DFT results

WAu5 (Cmmm, #65) by r2SCAN meta-GGA => mass density 18.79 g/cm3, avg. NN distance rNN 2.783 Å, a-axis length 4.336 Å, lattice parameter b 11.96 Å, cell length c 3.984 Å, average of the 12 shortest interatomic distances from the Au site 2.907 Å
Co2Zn2CdSn (Amm2, #38) by r2SCAN meta-GGA => mass density 7.928 g/cm3, avg. NN distance rNN 2.507 Å, a-axis length 4.181 Å, lattice parameter b 5.473 Å, cell length c 8.782 Å, average of the 6 shortest interatomic distances from the Cd site 2.638 Å
La3CuGeS7 (P6_3, #173) by GGA-PBEsol => mass density 4.899 g/cm3, avg. NN distance rNN 2.380 Å, a-axis length 10.23 Å, cell length c 5.818 Å, average of the 4 shortest interatomic distances from the Ge site 2.222 Å [experiment: a = 10.3 Å (hexagonal)]
CoPd6Al (P4/mmm, #123) by r2SCAN meta-GGA (remark: not the ground state) => mass density 10.45 g/cm3, avg. NN distance rNN 2.723 Å, a-axis length 3.861 Å, cell length c 7.722 Å, average of the 12 shortest interatomic distances from the Pd site 2.730 Å
dinickel phosphide (Ni2P) (P4_2/mnm, #136) by r2SCAN meta-GGA => mass density 6.045 g/cm3, avg. NN distance rNN 2.141 Å, a-axis length 4.769 Å, cell length c 3.584 Å, average of the 6 shortest interatomic distances from the P site 2.163 Å [experiment: Ni2P (P-62m): density = 7.33 g/cm³ (300 K)]
Lu6Zn4CdSi (Cmmm, #65) by r2SCAN meta-GGA => mass density 9.546 g/cm3, avg. NN distance rNN 2.936 Å, a-axis length 4.893 Å, lattice parameter b 14.80 Å, cell length c 6.975 Å, average of the 14 shortest interatomic distances from the Lu site 3.213 Å
MnNi2 (C2/m, #12) by GGA-PBEsol => mass density 8.661 g/cm3, avg. NN distance rNN 2.444 Å, a-axis length 8.058 Å, lattice parameter b 3.498 Å, cell length c 4.986 Å, conventional unit cell angle β 109.9 deg
CS2 (C2/c) by r2SCAN+D3(BJ) => mass density 1.592 g/cm3, avg. NN distance rNN 1.552 Å, a-axis length 8.006 Å, lattice parameter b 7.970 Å, cell length c 5.824 Å, conventional unit cell angle β 121.3 deg [experiment: CS2 (Cmce): density = 1.554 g/cm³]
Co3AgNi4 (P4/mmm, #123) by r2SCAN meta-GGA => mass density 9.389 g/cm3, avg. NN distance rNN 2.459 Å, a-axis length 2.526 Å, cell length c 14.39 Å, average of the 12 shortest interatomic distances from the Ag site 2.678 Å
platinum ditelluride (PtTe2) (P6_3mc, #186) by r2SCAN+D3(BJ) => mass density 9.517 g/cm3, avg. NN distance rNN 2.689 Å, a-axis length 3.994 Å, cell length c 11.38 Å, closest interatomic contact involving platinum 2.688 Å [experiment: PtTe2 (moncheite, P-3m1): density = 10.16 g/cm³]
Sc2CoCrO6 (R-3, #148) by GGA-PBEsol => mass density 4.965 g/cm3, avg. NN distance rNN 1.936 Å, a-axis length 5.182 Å, cell length c 12.81 Å, average of the 9 shortest interatomic distances from the Sc site 2.411 Å
Ta3SnC4 (Pm, #6) by r2SCAN meta-GGA => mass density 10.62 g/cm3, avg. NN distance rNN 1.911 Å, a-axis length 4.733 Å, lattice parameter b 2.870 Å, cell length c 8.280 Å, conventional unit cell angle β 99.48 deg